DFT results

DFT-r2SCAN run on N substituting for Si near the interface between SiO₂ and Si(001), 1.5 Å into Si from interface 2, site bonded to 2 O and 2 Si (remark: one site in one model; shallow levels aren't counted; a nearby site is lower; a lower state of another sort isn't counted; includes a wider rearrangement of the stack; its rebonding leaves an atom further out short of a bond) finished: thermodynamically stable charge state with the Fermi level at the Si valence band maximum = 0.00 e, charge state of lowest formation energy at the Si conduction band minimum = -1 e